First-principles data

Mn$_{6}$Ni$_{16}$P$_{7}$ (Fm$\bar{3}$m) / DFT-r2SCAN / shear elastic modulus 101 GPa / modulus of elasticity 258 GPa / transverse contraction ratio 0.28 / mass per unit volume 7.59 g/cm3 / bulk modulus 196 GPa / universal anisotropy 0.00
BBr$_{3}$ (P6$_{3}$/m) / r2SCAN+rVV10 shifted to the HSE06 gap / refractive index in the long-wavelength limit 1.79 / clamped-ion dielectric permittivity ε(∞) 3.21 / optical constant n at 589 nm 1.83 / birefringence in the long-wavelength limit 0.251 / 589 nm birefringence 0.276 / V-number 31
BaAuGa (P2$_{1}$3) / DFT-r2SCAN / volume per atom 28 A^3/atom
MnInTiSe$_{3}$ (P2$_{1}$/m) / DFT-r2SCAN / net magnetization 0.0 μB/atom
Ba$_{3}$HfTa$_{4}$O$_{15}$ (Pc) / DFT-r2SCAN / shear elastic modulus 86.0 GPa / modulus of elasticity 219 GPa / transverse contraction ratio 0.28 / mass per unit volume 7.98 g/cm3 / bulk modulus 163 GPa / universal anisotropy 0.10
Y$_{4}$SnPS$_{2}$ (P2/m) / DFT-r2SCAN / electron occupation of the 4d subshell per yttrium atom 2.0 / electron occupation of the 5s subshell per tin atom 1.3 / centre of gravity of the occupied Sn 5s states with respect to the Fermi energy -7.52 eV / electron occupation of the 5p subshell per tin atom 3.1 / centre of gravity of the occupied Sn 5p states with respect to the Fermi energy -1.78 eV / electron occupation of the 3p subshell per phosphorus atom 4.0
LaIr2O6 (P-31m), 193Ir Mössbauer spectrum / DFT-r2SCAN / isomer shift at Ir nuclei with respect to a metallic Ir absorber -0.57 mm/s
MnGe$_{6}$Se$_{8}$ (R$\bar{3}$) / r2SCAN+rVV10 / stiffness coefficient c$_{11}$ 86.9 GPa / stiffness coefficient c$_{12}$ 17.8 GPa / stiffness coefficient c$_{13}$ 12.4 GPa / stiffness coefficient c$_{33}$ 26.5 GPa / stiffness coefficient c$_{44}$ 6.0 GPa / stiffness coefficient c$_{14}$ -1.2 GPa